Calculated properties

At the r²SCAN level, BaO2STi (space group #6) (-2.4% [010] uniaxial strain) shows a hole mass (harmonic mean over directions) of 0.693 m_e.